Simulation summary

Within HSEsol, the (100) surface of VPd2NiGe2 [P21/m] (6.2 Å film) is found to have a theoretical band gap of 0.00 eV.